Computed values

InPbTe (indium lead telluride) (C2/m, no. 12) / HSE06+D3(BJ) / average DOS within approximately ±0.4 eV of the Fermi level: 0.149 states/eV per atom
Y₂IrRh₃Ge₄ (yttrium iridium rhodium germanide) (C222, no. 21), bismuth-for-germanium substitution (BiGe) (next to 1 Ge and 4 Rh), substitution level 1/12 / DFT-LDA / average DOS within approximately ±0.4 eV of the Fermi level: 0.502 states/eV per atom
Nb-Rh compound NbRh (Pmma, no. 51), indium-for-rhodium substitution (InRh) (site 1 of 2), substitution level 1/12 / WC / average DOS within approximately ±0.4 eV of the Fermi level: 0.861 states/eV per atom
MgAu14Cu (P4/mmm), Ag substituting for Au (site 4 of 5), 1 in 28 / vdW-DF2 / average DOS within approximately ±0.4 eV of the Fermi level: 0.293 states/eV per atom
TiHf₂TaSe₈ (titanium hafnium tantalum selenide) (C2/m, no. 12) / rVV10 / average DOS within approximately ±0.4 eV of the Fermi level: 0.394 states/eV per atom
Sr₂Pt₃InGe₄ (strontium platinum indium germanide) (P4̄m2, no. 115), neutral platinum vacancy defect (VPt) (5-fold site), supercell size: 30 atoms / HSE / average DOS within approximately ±0.4 eV of the Fermi level: 0.344 states/eV per atom
TiSnTaS₆ (titanium tin tantalum sulfide) (Cm, no. 8), neutral sulfur vacancy defect (VS) (next to 2 Sn and 1 Ti), supercell size: 27 atoms / r²SCAN-L / average DOS within approximately ±0.4 eV of the Fermi level: 0.289 states/eV per atom
Al3Sb2As (Cmcm) / r²SCAN / average DOS within approximately ±0.4 eV of the Fermi level: 0.280 states/eV per atom / alloy formation enthalpy from the P63/mmc parent compounds AlAs and AlSb: 15.52 meV atom⁻¹
Pt-Pd-Au compound Pt₉Pd₂Au (P4/mmm, no. 123) / rSCAN / average DOS within approximately ±0.4 eV of the Fermi level: 1.413 states/eV per atom
fluorite-type PtSn2 (Fm-3m) / WC / average DOS within approximately ±0.4 eV of the Fermi level: 0.378 states/eV per atom
Y₂Ni₄ZnGe₃ (yttrium nickel zinc germanide) (C222, no. 21) / vdW-DF3-opt1 / average DOS within approximately ±0.4 eV of the Fermi level: 0.672 states/eV per atom
Y₃Sb₂S (P3̄m1, no. 164), germanium-for-antimony substitution (GeSb), substitution level 1/8 / GGA-PBEsol / average DOS within approximately ±0.4 eV of the Fermi level: 0.281 states/eV per atom